Relaxed structures from a DFT study of an O vacancy near the interface of ZrO2/SiO2 on Si(001)

They can include metastable forms and reference structures, such as a clean host or a free molecule. Learned potentials proposed many of the starting structures, and made any amorphous part.

A periodic cell (H4O129Si122Zr33, charge +2), relaxed in r2SCAN:
288
Lattice="10.8885 0 0 0 10.8885 0 1.0815 -0.3679 38.1182" pbc="T T T"
O 8.369 8.145 0.212
Si 9.517 9.296 0.262
Si 2.011 7.053 0.39
Si 4.152 9.37 0.44
Si 1.739 1.737 0.471
Si 7.254 7.008 0.544
Si 7.524 1.885 0.652
Si 9.238 3.635 0.668
Si 4.211 4.036 0.7
Si 0.284 8.19 1.576
Si 2.927 0.061 1.673
Si 8.523 0.059 1.704
Si 5.683 8.222 1.791
Si 0.216 2.833 1.863
Si 5.791 2.828 1.912
Si 8.362 5.435 1.87
Si 2.957 5.545 1.909
Si 1.571 9.572 3.044
Si 4.304 1.408 3.095
Si 9.829 6.854 3.057
Si 7.079 9.624 3.08
Si 9.851 1.339 3.182
Si 1.558 4.189 3.221
Si 4.387 6.873 3.218
Si 7.032 4.202 3.322
Si 8.438 8.221 4.42
Si 0.289 -0.005 4.527
Si 5.688 0.053 4.46
Si 8.446 2.746 4.508
Si 2.958 2.772 4.482
Si 0.219 5.552 4.541
Si 2.952 8.254 4.459
Si 5.677 5.535 4.636
Si 7.045 1.407 5.834
Si 9.775 9.544 5.843
Si 4.327 9.588 5.842
Si 1.627 1.399 5.863
Si 4.293 4.123 5.882
Si 9.776 4.133 5.875
Si 1.613 6.895 5.85
Si 7.099 6.902 5.882
Si 8.406 0.034 7.173
Si 2.983 0.055 7.229
Si 0.255 2.765 7.214
Si 5.687 2.764 7.195
Si 2.945 5.513 7.203
Si 8.417 5.492 7.235
Si 0.24 8.205 7.22
Si 5.697 8.237 7.216
Si 9.749 1.396 8.545
Si 4.354 1.417 8.579
Si 7.029 4.12 8.566
Si 1.603 4.153 8.56
Si 4.329 6.845 8.561
Si 9.78 6.848 8.594
Si 1.602 9.563 8.565
Si 7.067 9.592 8.567
Si 11.086 0.01 9.894
Si 5.726 0.059 9.926
Si 8.374 2.739 9.913
Si 2.996 2.819 9.894
Si 5.676 5.477 9.929
Si 11.128 5.477 9.94
Si 2.978 8.209 9.92
Si 8.401 8.213 9.933
Si 1.599 1.413 11.125
Si 9.714 4.116 11.247
Si 7.053 1.388 11.346
Si 4.347 4.131 11.336
Si 1.611 6.846 11.277
Si 7.023 6.851 11.276
Si 4.386 9.564 11.25
Si 9.733 9.565 11.328
Si 3.001 0.114 12.45
Si 11.087 2.682 12.479
Si 8.372 5.494 12.622
Si 11.131 8.195 12.635
Si 5.701 2.75 12.717
Si 2.985 5.533 12.66
Si 5.707 8.206 12.684
Si 8.348 -0.015 12.753
Si 1.548 4.06 13.765
Si 1.7 9.629 13.781
Si 4.305 1.328 13.992
Si 9.812 1.349 13.97
Si 9.755 6.839 13.993
Si 7.045 4.15 14.063
Si 4.28 6.93 14.091
Si 7.016 9.507 14.212
Si 2.634 2.521 15.111
Si 10.962 5.204 15.132
Si 0.576 0.192 15.198
Si 8.753 2.998 15.219
Si 3.296 8.773 15.255
Si 5.106 10.412 15.305
Si 5.87 5.77 15.355
Si 8.242 7.865 15.505
O 1.583 1.393 15.668
O 9.87 4.101 15.739
O 7.063 6.783 15.823
H 0.868 5.83 16.212
O 3.063 3.344 16.446
O 8.158 2.219 16.527
O 11.195 10.223 16.576
H 5.378 -0.048 16.708
O 2.477 8.6 16.699
O 5.134 5.37 16.753
O 8.905 8.124 16.994
Si 1.276 9.325 17.537
Si 7.852 2.7 18.036
Si 2.573 3.385 17.984
O 6.443 3.498 18
O 10.004 5.911 18.006
O 1.047 3.974 18.096
Si 5.293 4.622 18.163
Si 9.775 7.503 18.219
O 11.219 8.23 18.263
O 9.205 3.468 18.542
O 2.649 1.897 18.59
Si 10.481 4.493 18.649
O 3.801 4.21 18.683
O 1.98 10.232 18.676
O 7.515 1.432 18.953
O 5.912 5.566 19.334
Si 2.051 0.727 19.502
O 8.989 7.726 19.654
O 11.436 1.207 19.909
O 6.651 10.037 19.977
Si 7.536 0.499 20.248
O 10.715 4.746 20.229
O 9.114 0.18 20.522
O 2.933 0.518 20.842
Si 6.347 5.142 20.834
Si 10.391 0.967 21.09
O 7.8 4.5 21.102
Si 9.165 7.965 21.246
Zr 5.938 8.739 21.267
O 5.273 4.075 21.462
O 7.034 1.193 21.617
O 6.321 6.599 21.567
O 10.341 8.918 21.637
O 3.236 5.665 21.734
Zr 9.696 4.421 21.817
O 10.028 2.356 21.919
O 4.103 8.146 21.997
O 7.804 8.543 22.043
O 9.298 6.561 22.107
O 2.797 3.077 22.158
Si 3.879 4.262 22.219
O 1.499 7.568 22.251
O 11.081 0.234 22.379
Si 2.975 7.075 22.458
O 5.336 10.219 22.558
Zr 3.09 0.944 22.753
O 11.283 4.802 23.165
Zr 0.66 9.144 23.189
O 2.545 9.873 23.308
Zr 7.551 6.597 23.367
Zr 6.548 0.798 23.495
O 4.837 1.883 23.556
O 1.593 1.759 23.831
O 3.851 4.446 23.896
O 6.437 4.968 23.887
Zr 10.403 1.455 24
O 8.391 1.914 24.032
O 8.835 4.831 23.976
O 3.309 7.06 24.126
O 5.855 7.55 24.134
Zr 4.411 9.108 24.142
Zr 1.81 3.783 24.154
Zr 10.413 5.987 24.765
O 8.718 7.43 24.832
O 11.471 7.774 24.792
O 10.636 10.541 24.85
O 6.218 10.094 24.884
O 3.668 0.256 25.093
Zr 7.495 3.562 25.061
Zr 4.995 5.858 25.066
O 10.924 3.062 25.259
O 6.517 1.637 25.526
O 1.348 5.389 25.552
Zr 4.483 2.206 25.658
O 2.654 3.004 25.991
O 5.576 3.963 25.982
O 3.673 8.673 26.059
Zr 2.13 7.208 26.155
O 6.681 6.273 26.427
O 8.555 9.74 26.631
Zr 6.761 -0.228 26.745
O 3.76 5.891 26.683
O 9.766 5.967 26.663
Zr 8.297 7.579 26.838
Zr 10.492 10.345 26.928
Zr 3.013 10.417 26.923
O 7.96 3.712 26.973
O 1.289 9.088 26.994
O 1.443 0.767 27.115
O 9.903 1.42 27.082
Zr 0.874 2.729 27.114
O 4.62 0.883 27.339
O 6.304 8.903 27.624
Zr 6.531 4.944 27.992
O 10.052 7.954 28.029
O 7.135 1.213 28.201
O 10.354 3.882 28.239
O 1.877 6.733 28.223
Zr 8.841 2.444 28.448
O 4.925 3.691 28.504
O 2.079 3.688 28.573
O 8.075 6.275 28.629
Zr 3.412 5.298 28.671
Zr 10.006 5.867 28.777
O 2.929 9.492 28.906
O 5.165 6.417 29.032
Zr 0.902 8.505 29.089
O 10.556 10.284 29.074
Zr 5.372 1.719 29.18
O 7.568 3.793 29.513
Zr 5.617 8.431 29.474
O 11.352 1.849 29.843
O 5.227 10.576 29.767
O 3.443 1.483 29.943
O 11.062 6.971 30.251
O 7.332 8.514 30.343
O 8.862 1.644 30.369
Zr 2.045 2.853 30.439
O 3.279 4.662 30.675
Zr 3.349 10.345 30.664
Zr 10.534 0.346 30.893
O 5.876 2.478 31.029
O 9.824 4.421 30.963
O 1.237 9.435 30.974
O 4.412 8.63 31.186
Zr 8.046 3.316 31.38
O 9.544 8.972 31.706
Si 7.942 8.754 31.812
O 1.851 1.034 31.906
O 1.356 3.995 32.17
Si 10.713 4.58 32.326
O 7.186 4.851 32.302
Zr 11.26 7.883 32.261
O 2.462 7.027 32.429
O 7.265 10.098 32.473
Si 5.422 2.26 32.567
O 9.443 0.712 32.691
Zr 3.312 5.022 32.726
O 7.47 7.501 32.721
O 4.346 1.051 32.795
O 10.688 6.079 32.879
O 7.007 1.87 33.024
O 3.003 9.921 32.989
O 4.656 3.547 33.135
O 5.113 6.354 33.078
Si 7.959 0.46 33.238
Si 2.782 0.618 33.175
Si 6.763 6.119 33.192
Zr 3.883 8.1 33.192
O 9.892 3.561 33.347
O 11.164 8.738 34.072
O 2.541 5.241 34.539
O 2.168 1.023 34.568
O 7.27 5.881 34.712
O 7.749 0.236 34.834
Si 9.959 3.462 34.994
O 3.363 7.66 35.06
O 8.689 2.566 35.437
O 11.451 2.887 35.433
O 9.268 7.516 35.445
Si 10.774 8.148 35.526
O 9.659 4.932 35.566
Si 2.429 6.441 35.625
Si 1.962 2.106 35.743
O 3.4 2.927 35.725
Si 8.53 6.103 35.716
O 5.971 1.952 35.808
Si 7.574 1.471 35.866
O 11.8 6.943 35.857
Si 4.797 2.821 36.512
O 10.877 9.224 36.773
O 2.011 1.285 37.145
O 2.845 5.884 37.102
O 5.507 4.102 37.21
O 7.891 6.043 37.205
H 5.854 9.576 37.332
O 7.916 1.008 37.352
H 10.732 3.748 37.456
O 4.256 2.302 38.085
O 4.148 7.862 38.092

A periodic cell (H4O129Si122Zr33, charge +2), relaxed in r2SCAN:
288
Lattice="10.8885 0 0 0 10.8885 0 1.0815 -0.3679 38.1182" pbc="T T T"
O 8.337 8.08 0.215
Si 9.453 9.264 0.284
Si 1.722 1.693 0.433
Si 1.996 7.037 0.4
Si 4.144 9.342 0.445
Si 7.213 6.955 0.547
Si 7.509 1.808 0.607
Si 9.214 3.577 0.637
Si 4.21 3.967 0.625
Si 0.257 8.164 1.568
Si 2.899 0.023 1.663
Si 8.493 0.021 1.73
Si 0.203 2.792 1.834
Si 8.342 5.378 1.847
Si 5.664 8.185 1.798
Si 5.776 2.772 1.864
Si 2.96 5.489 1.859
Si 9.806 6.81 3.037
Si 1.549 9.536 3.038
Si 4.286 1.373 3.073
Si 7.055 9.582 3.092
Si 9.845 1.305 3.175
Si 1.55 4.151 3.188
Si 4.366 6.819 3.201
Si 7.012 4.143 3.292
Si 2.934 8.208 4.443
Si 8.425 8.178 4.414
Si 0.279 -0.038 4.524
Si 5.662 0.021 4.455
Si 2.945 2.74 4.463
Si 8.433 2.708 4.495
Si 0.209 5.514 4.515
Si 5.667 5.487 4.614
Si 7.029 1.373 5.823
Si 1.593 6.859 5.837
Si 9.76 9.511 5.834
Si 4.306 9.55 5.83
Si 1.617 1.371 5.853
Si 4.278 4.089 5.869
Si 9.764 4.101 5.857
Si 7.083 6.86 5.868
Si 2.97 0.024 7.219
Si 8.392 0.003 7.163
Si 0.244 2.737 7.202
Si 5.675 2.736 7.185
Si 2.932 5.483 7.191
Si 8.408 5.46 7.223
Si 0.227 8.174 7.21
Si 5.684 8.204 7.202
Si 9.737 1.369 8.532
Si 4.316 6.818 8.549
Si 4.343 1.389 8.569
Si 1.59 4.127 8.551
Si 7.018 4.093 8.555
Si 9.767 6.821 8.585
Si 1.588 9.536 8.555
Si 7.053 9.561 8.557
Si 5.717 0.036 9.918
Si 11.076 -0.013 9.884
Si 8.365 2.716 9.904
Si 2.985 2.794 9.886
Si 5.667 5.454 9.918
Si 11.118 5.454 9.933
Si 2.968 8.187 9.909
Si 8.39 8.188 9.927
Si 1.586 1.391 11.118
Si 9.702 4.096 11.241
Si 4.375 9.545 11.242
Si 7.045 1.369 11.338
Si 4.338 4.111 11.327
Si 1.602 6.829 11.269
Si 7.011 6.828 11.27
Si 9.723 9.546 11.32
Si 2.991 0.096 12.445
Si 11.078 2.664 12.473
Si 8.361 5.474 12.62
Si 11.126 8.181 12.628
Si 8.344 -0.03 12.747
Si 5.696 2.735 12.711
Si 2.98 5.519 12.651
Si 5.698 8.192 12.675
Si 1.542 4.047 13.753
Si 1.689 9.617 13.783
Si 4.298 1.315 13.983
Si 9.803 1.336 13.969
Si 9.749 6.826 13.984
Si 7.033 4.134 14.069
Si 4.27 6.924 14.083
Si 7.011 9.493 14.204
Si 2.634 2.518 15.103
Si 10.959 5.194 15.12
Si 0.573 0.19 15.2
Si 8.749 2.986 15.224
Si 5.863 5.772 15.348
Si 3.29 8.769 15.257
Si 5.102 10.402 15.296
Si 8.244 7.857 15.501
O 1.581 1.393 15.662
O 9.868 4.092 15.731
O 7.068 6.772 15.815
H 0.869 5.821 16.196
O 3.069 3.349 16.433
O 8.176 2.214 16.546
O 11.199 10.233 16.587
H 5.377 -0.056 16.698
O 5.11 5.409 16.749
O 2.483 8.616 16.71
O 8.906 8.124 16.99
Si 1.282 9.339 17.55
Si 7.863 2.738 18.04
Si 2.59 3.393 17.974
O 6.479 3.572 17.96
O 10.019 5.922 17.996
O 1.066 3.986 18.096
Si 5.301 4.661 18.155
Si 9.78 7.512 18.218
O 11.221 8.244 18.269
O 2.668 1.903 18.575
O 9.227 3.484 18.55
Si 10.502 4.512 18.648
O 3.819 4.215 18.675
O 1.98 10.246 18.696
O 7.472 1.51 18.989
O 5.908 5.606 19.33
Si 2.065 0.751 19.506
O 8.996 7.729 19.656
O 0.568 1.252 19.911
O 6.655 10.094 19.987
O 10.735 4.782 20.226
Si 7.543 0.551 20.263
O 9.128 0.232 20.48
Si 6.355 5.199 20.829
O 2.948 0.563 20.851
Si 10.395 1.014 21.076
O 7.812 4.57 21.102
Si 9.187 7.998 21.244
Zr 5.959 8.803 21.289
O 5.292 4.132 21.474
O 6.324 6.652 21.569
O 10.363 8.963 21.602
O 7.079 1.222 21.656
O 3.259 5.733 21.738
Zr 9.711 4.462 21.811
O 10.026 2.401 21.904
O 4.119 8.22 21.982
O 7.829 8.58 22.044
O 9.331 6.606 22.13
O 2.837 3.136 22.174
Si 3.902 4.334 22.235
O 1.52 7.637 22.235
O 11.063 0.281 22.373
Si 2.997 7.15 22.449
O 5.357 10.284 22.586
Zr 3.132 1.011 22.755
O 11.281 4.812 23.168
Zr 0.675 9.216 23.16
O 2.567 9.946 23.325
Zr 7.557 6.625 23.362
Zr 6.586 0.85 23.539
O 4.877 1.939 23.596
O 1.607 1.808 23.801
O 3.87 4.53 23.906
O 6.449 4.997 23.924
Zr 10.427 1.53 23.996
O 8.844 4.873 23.984
O 8.416 1.998 24.052
O 3.32 7.156 24.119
O 5.867 7.595 24.137
Zr 1.836 3.83 24.176
Zr 4.427 9.177 24.162
Zr 10.419 6.044 24.742
O 8.698 7.471 24.833
O 11.445 7.856 24.76
O 10.648 10.614 24.841
O 6.229 10.145 24.914
O 3.697 0.314 25.141
Zr 7.52 3.621 25.104
Zr 5.009 5.92 25.084
O 10.971 3.082 25.308
O 1.36 5.471 25.506
O 6.567 1.69 25.567
Zr 4.519 2.229 25.701
O 2.691 3.034 25.964
O 5.59 4.012 26.072
Zr 2.119 7.307 26.097
O 3.711 8.745 26.089
O 6.686 6.294 26.452
O 3.733 6.021 26.641
O 9.785 6.018 26.648
O 8.574 9.795 26.577
Zr 6.773 -0.213 26.794
Zr 8.282 7.63 26.831
Zr 10.507 10.379 26.892
O 8.006 3.764 27.024
O 1.317 9.148 26.987
Zr 3.057 10.47 26.977
O 1.48 0.791 27.062
O 9.945 1.453 27.154
Zr 0.94 2.737 27.175
O 4.719 0.921 27.393
O 6.439 8.866 27.67
Zr 6.517 4.966 28.03
O 10.029 8.049 28.004
O 1.772 6.798 28.133
O 7.266 1.16 28.247
O 10.411 3.945 28.34
Zr 8.887 2.527 28.469
O 2.244 3.703 28.456
O 4.893 3.755 28.631
Zr 3.346 5.448 28.622
Zr 10.047 5.953 28.741
O 8.093 6.217 28.656
O 5.187 6.431 29.011
O 2.887 9.582 28.974
Zr 0.914 8.556 29.094
O 10.636 10.337 29.072
Zr 5.549 1.866 29.212
Zr 5.726 8.399 29.536
O 7.343 3.5 29.561
O 11.679 1.876 29.704
O 5.358 10.532 29.795
O 3.658 1.52 29.924
O 11.03 7.064 30.231
O 9.159 1.75 30.44
Zr 2.291 2.973 30.38
O 7.42 8.376 30.438
O 2.669 5.213 30.488
Zr 3.548 10.394 30.677
Zr 10.86 0.408 30.814
O 9.42 4.544 31.084
O 1.125 9.47 31.065
O 5.88 2.359 31.223
O 4.438 8.537 31.182
Zr 7.99 2.948 31.501
O 2.167 1.02 31.862
O 1.051 3.685 31.969
Si 7.72 8.108 31.998
O 3.68 3.653 32.102
Si 10.534 4.475 32.238
O 9.225 7.727 32.252
Zr 11.146 7.959 32.3
O 9.684 -0.199 32.435
O 6.82 6.785 32.378
Si 5.038 2.909 32.482
O 2.339 7.334 32.466
Zr 2.447 5.277 32.623
O 7.68 1.405 32.716
O 11.18 5.857 32.772
O 7.328 9.481 32.812
O 6.184 4.056 32.996
O 3.548 10.158 33.004
Si 8.222 -0.053 33.168
Si 3.036 0.798 33.236
O 4.455 1.642 33.331
O 9.741 3.527 33.347
Zr 3.906 8.129 33.265
Si 6.198 5.696 33.409
O 4.638 6.138 33.372
O 11.13 8.698 34.151
O 2.098 0.99 34.511
O 2.316 5.272 34.597
O 7.135 5.778 34.724
O 8.003 0.052 34.806
Si 9.917 3.417 34.999
O 3.194 7.726 35.082
O 11.444 2.888 35.379
O 9.155 7.465 35.422
O 8.697 2.48 35.459
O 9.568 4.897 35.526
Si 10.656 8.129 35.581
Si 1.956 2.079 35.693
O 3.444 2.846 35.666
Si 8.424 6.049 35.709
Si 2.303 6.477 35.677
Si 7.654 1.284 35.796
O 6.035 1.768 35.776
O 11.675 6.944 36.001
Si 4.85 2.658 36.451
O 10.73 9.239 36.795
O 1.988 1.276 37.106
O 5.546 3.966 37.124
O 2.814 5.889 37.107
O 7.814 6.004 37.206
O 7.965 0.856 37.31
H 5.851 9.546 37.337
H 10.709 3.696 37.426
O 4.268 2.206 38.034
O 4.142 7.835 38.093

A periodic cell (H4O129Si122Zr33, charge +2), relaxed in HSE06:
288
Lattice="10.8885 0 0 0 10.8885 0 1.0815 -0.3679 38.1182" pbc="T T T"
O 3.05 8.214 0.001
O 8.36 8.106 0.228
Si 9.485 9.274 0.289
Si 1.722 1.691 0.426
Si 2.004 7.036 0.423
Si 7.241 6.972 0.538
Si 4.145 9.344 0.453
Si 7.519 1.831 0.618
Si 4.184 3.955 0.581
Si 9.225 3.585 0.652
Si 0.266 8.166 1.585
Si 2.906 0.032 1.667
Si 8.503 0.028 1.722
Si 0.213 2.795 1.839
Si 5.768 2.788 1.849
Si 8.354 5.393 1.849
Si 5.676 8.186 1.791
Si 2.973 5.481 1.863
Si 9.813 6.817 3.046
Si 1.558 9.544 3.043
Si 4.292 1.385 3.069
Si 7.064 9.588 3.084
Si 9.85 1.308 3.172
Si 1.558 4.153 3.192
Si 4.381 6.817 3.196
Si 7.009 4.155 3.279
Si 5.67 0.028 4.444
Si 2.945 8.21 4.435
Si 8.429 8.186 4.414
Si 0.283 -0.033 4.524
Si 2.951 2.744 4.464
Si 8.433 2.716 4.479
Si 0.216 5.517 4.516
Si 5.675 5.493 4.616
Si 1.621 1.375 5.85
Si 7.034 1.38 5.813
Si 9.765 4.104 5.848
Si 1.602 6.864 5.831
Si 9.765 9.516 5.832
Si 4.314 9.556 5.82
Si 4.284 4.095 5.866
Si 7.089 6.867 5.867
Si 2.976 0.027 7.211
Si 8.395 0.011 7.155
Si 0.245 2.742 7.194
Si 5.68 2.738 7.178
Si 2.938 5.489 7.185
Si 8.413 5.464 7.217
Si 0.234 8.178 7.203
Si 5.689 8.21 7.196
Si 9.739 1.375 8.525
Si 1.592 4.132 8.54
Si 7.021 4.097 8.547
Si 4.319 6.825 8.542
Si 1.594 9.54 8.547
Si 7.057 9.568 8.548
Si 4.346 1.392 8.562
Si 9.773 6.825 8.577
Si 5.72 0.039 9.909
Si 11.078 -0.009 9.872
Si 8.368 2.721 9.896
Si 2.987 2.799 9.874
Si 5.669 5.458 9.906
Si 11.123 5.459 9.924
Si 2.973 8.194 9.902
Si 8.393 8.193 9.915
Si 1.587 1.396 11.104
Si 9.705 4.103 11.229
Si 4.38 9.549 11.236
Si 7.046 1.373 11.329
Si 4.338 4.117 11.314
Si 1.605 6.834 11.259
Si 7.012 6.833 11.256
Si 9.726 9.55 11.307
Si 2.993 0.104 12.43
Si 11.077 2.668 12.458
Si 2.984 5.526 12.64
Si 8.363 5.482 12.606
Si 11.126 8.185 12.615
Si 8.345 -0.029 12.732
Si 5.695 2.74 12.695
Si 5.702 8.192 12.667
Si 1.54 4.054 13.735
Si 1.692 9.621 13.763
Si 4.296 1.325 13.968
Si 9.8 1.34 13.954
Si 7.035 4.14 14.048
Si 9.746 6.834 13.973
Si 4.275 6.926 14.08
Si 7.016 9.492 14.19
Si 2.628 2.528 15.088
Si 10.948 5.192 15.099
Si 0.575 0.195 15.174
Si 8.74 2.986 15.21
Si 3.295 8.779 15.236
Si 5.874 5.771 15.342
Si 5.106 10.407 15.268
Si 8.247 7.862 15.503
O 1.579 1.398 15.631
O 9.855 4.095 15.704
O 7.07 6.779 15.8
H 0.843 5.811 16.19
O 3.037 3.36 16.424
O 8.164 2.223 16.537
O 11.204 10.243 16.562
H 5.381 -0.058 16.671
O 5.151 5.382 16.75
O 2.494 8.644 16.695
O 8.9 8.12 17
Si 1.287 9.358 17.527
Si 7.863 2.722 18.039
Si 2.572 3.414 17.966
O 6.456 3.517 17.994
O 10.023 5.944 18.037
O 1.057 4.017 18.112
Si 5.307 4.638 18.159
Si 9.788 7.533 18.23
O 11.229 8.263 18.247
O 9.211 3.503 18.529
O 2.633 1.927 18.571
O 3.812 4.221 18.659
Si 10.488 4.52 18.663
O 1.966 10.268 18.682
O 7.527 1.484 18.999
O 5.92 5.571 19.341
Si 2.034 0.77 19.492
O 9.038 7.773 19.685
O 11.421 1.252 19.905
O 6.65 10.095 20.027
O 10.694 4.743 20.249
Si 7.537 0.553 20.295
O 9.113 0.226 20.564
O 2.916 0.596 20.839
Si 6.336 5.184 20.852
Si 10.397 1.015 21.102
O 7.784 4.554 21.163
Si 9.173 7.992 21.284
Zr 5.955 8.794 21.311
O 5.25 4.142 21.49
O 6.299 6.64 21.583
O 7.038 1.238 21.67
O 10.308 8.963 21.739
Zr 9.691 4.463 21.843
O 3.23 5.766 21.758
O 10.021 2.393 21.945
O 4.128 8.237 22.023
O 9.298 6.581 22.133
O 7.801 8.543 22.066
O 2.797 3.17 22.194
Si 3.864 4.363 22.248
O 1.535 7.705 22.245
O 11.122 0.299 22.375
Si 2.994 7.182 22.477
O 5.384 10.255 22.619
Zr 3.071 1.039 22.732
O 11.249 4.815 23.205
Zr 0.683 9.237 23.212
Zr 7.534 6.599 23.378
O 2.591 9.991 23.38
Zr 6.536 0.859 23.542
O 4.805 1.899 23.618
O 1.596 1.83 23.823
O 3.839 4.558 23.913
Zr 10.416 1.547 23.995
O 8.822 4.855 24.014
O 6.433 4.985 23.955
O 8.384 1.971 24.09
O 3.307 7.181 24.146
Zr 1.819 3.845 24.2
O 5.852 7.572 24.166
Zr 4.432 9.185 24.202
Zr 10.39 6.024 24.791
O 11.431 7.837 24.773
O 10.631 10.637 24.822
O 8.684 7.415 24.855
O 6.266 10.123 24.915
Zr 7.493 3.598 25.128
Zr 4.997 5.908 25.1
O 3.772 0.272 25.26
O 10.959 3.08 25.314
O 1.339 5.476 25.534
O 6.51 1.661 25.591
Zr 4.475 2.205 25.753
O 2.664 3.042 25.965
O 5.564 3.992 26.087
Zr 2.11 7.306 26.112
O 3.684 8.739 26.129
O 6.664 6.275 26.468
O 3.714 6.001 26.64
O 8.636 9.728 26.581
O 9.756 5.991 26.693
Zr 6.886 10.622 26.747
Zr 8.296 7.545 26.853
Zr 10.543 10.436 26.885
O 1.465 0.792 26.989
O 7.974 3.74 27.029
O 1.267 9.134 26.997
Zr 3.023 10.452 27.027
O 9.93 1.468 27.14
Zr 0.918 2.74 27.174
O 4.553 1.048 27.541
O 6.471 8.884 27.679
Zr 6.484 4.921 28.017
O 9.956 7.918 28.133
O 7.25 1.111 28.241
O 1.859 6.874 28.178
O 10.391 3.909 28.336
O 2.218 3.772 28.426
Zr 8.894 2.491 28.515
Zr 3.341 5.504 28.635
O 4.884 3.72 28.672
O 8.013 6.169 28.683
Zr 9.946 5.873 28.866
O 5.17 6.444 28.989
O 2.737 9.67 29.021
O 10.593 10.326 29.02
Zr 11.679 8.505 29.115
Zr 5.625 1.872 29.185
O 7.299 3.446 29.508
Zr 5.752 8.378 29.514
O 0.89 1.839 29.577
O 5.245 10.499 29.782
Zr 2.212 3.072 30.322
O 11.012 6.947 30.263
O 3.79 1.637 30.43
O 9.218 1.823 30.416
O 2.739 5.144 30.511
O 7.347 8.308 30.544
Zr 3.495 10.225 30.725
Zr 10.831 0.448 30.776
O 9.549 4.594 30.966
O 0.939 9.334 31.046
O 4.398 8.472 31.101
O 5.957 2.307 31.268
Zr 7.914 3.209 31.545
O 1.88 0.758 31.845
Si 4.498 2.181 31.882
O 1.064 3.657 31.916
Si 7.686 8.432 32.118
O 3.632 3.459 32.189
Si 10.578 4.486 32.195
O 7.004 4.821 32.331
Zr 11.144 7.863 32.328
O 9.155 7.881 32.355
O 9.809 0.078 32.498
O 2.445 7.185 32.483
O 7.405 9.949 32.584
Zr 2.557 5.179 32.687
O 7.814 1.746 32.838
O 11.238 5.822 32.79
O 6.509 7.546 32.905
O 4.205 1.075 33.004
O 3.162 9.775 32.996
Si 8.342 0.267 33.164
Si 2.692 0.411 33.213
Zr 4.081 7.932 33.235
O 9.791 3.6 33.327
O 4.745 5.905 33.253
Si 6.392 5.918 33.311
O 11.184 8.698 34.129
O 1.966 0.835 34.55
O 2.376 5.212 34.634
O 7.214 5.843 34.712
O 8.087 0.169 34.79
Si 9.957 3.469 34.975
O 3.414 7.588 35.064
O 11.467 2.875 35.346
O 8.724 2.579 35.487
O 9.651 4.946 35.525
O 9.251 7.488 35.452
O 3.452 2.695 35.566
Si 10.748 8.15 35.578
O 6.057 1.788 35.738
Si 1.934 2.003 35.669
Si 8.49 6.082 35.703
Si 2.415 6.444 35.683
Si 7.69 1.37 35.793
O 11.815 7.002 35.968
Si 4.839 2.633 36.4
O 10.807 9.242 36.807
O 1.971 1.265 37.112
O 5.493 3.959 37.08
O 2.85 5.868 37.139
O 7.869 6.018 37.196
O 7.977 0.926 37.305
H 5.844 9.545 37.342
H 10.719 3.676 37.431
O 4.255 2.2 37.995
